With r²SCAN+rVV10, we obtain for P21/c As2Se3(010) on Fm-3m PbF2(110) a work of separation of 0.369 J/m², a shortest distance across of 3.03 Å and an interface dipole of 0.0997 eV.
With r²SCAN+rVV10, we obtain for Im-3m Ta(110) on P213 RuGe(110) (remark: this method failed a lab check: work of separation) a work of separation of 4.46 J/m².
With r²SCAN+rVV10, we obtain for Al(100) [Fm-3m]/TeO3(11-20) [R-3c], fit 2 (remark: this method failed a lab check: work of separation) a work of separation of 6.26 J/m².
With r²SCAN+rVV10, we obtain for Immm RbO(001) on Fm-3m MgO(100) a work of separation of 0.162 J/m², a shortest distance across of 3.46 Å and an interface dipole of 0.364 eV.
With r²SCAN+rVV10, we obtain for Bi2OS2(001) [P4/nmm]/PbTe(100) [Fm-3m] a work of separation of 0.387 J/m², a shortest distance across of 3.38 Å and an interface dipole of 0.0513 eV.
Calculations on ZnAl2O4(110) [Fd-3m]/BaZnF4(010) [Cmc21] with r²SCAN+rVV10 yield a work of separation of 1.02 J/m², a shortest distance across of 1.98 Å and an interface dipole of 1.59 eV.
With r²SCAN+rVV10, we obtain for Pm-3n Nb3Te(110) on Pnma Ru2Si(010) a work of separation of 5.13 J/m², a shortest distance across of 2.56 Å and a contact potential of -1.27 eV.
With r²SCAN+rVV10, we obtain for Fm-3m KF(100) on Pm-3m SrTiO3(100), fit 3 a work of separation of 1.45 J/m², a shortest distance across of 2.05 Å and an interface dipole of -2.32 eV.
Calculations on Mg(0001) [P63/mmc]/CoPt(101) [P4/mmm] with r²SCAN+rVV10 yield a work of separation of 3.00 J/m², a shortest distance across of 2.49 Å and a contact potential of -1.28 eV.
Calculations on P-4m2 InGaP2(112) [zincblende (110)] on Fd-3m Si(110), fit 2 with r²SCAN+rVV10 yield a work of separation of 2.67 J/m², a shortest distance across of 2.26 Å and an interface dipole of -0.269 eV.
With r²SCAN+rVV10, we obtain for La2O2Se(0001) [P-3m1]/Ta3N5(001) [Cmcm], fit 2 a work of separation of 1.63 J/m², a shortest distance across of 2.03 Å and an interface dipole of -0.573 eV.
With r²SCAN+rVV10, we obtain for SnSe(100) [Pnma]/TiO2(100) [P42/mnm] a work of separation of 0.337 J/m², a shortest distance across of 2.61 Å and an interface dipole of -0.835 eV.